Computed values

crystal; symmetry; case; theory; result
ordered Sn0.0625Si0.4375Ge0.5; P-4m2, no. 115; [001]–[100] shear strain: +4.5%; GFN1-xTB (tight binding); "strain energy E_s 6.350 meV atom⁻¹; shear stress τ 1.921 GPa"
T2-V5B2Si; -; uniaxially strained by +2% along [001]; MACE-MPA-0 (machine-learned potential); "strain energy E_s 4.422 meV atom⁻¹; stress along the uniaxial loading direction (positive for tension) 6.124 GPa"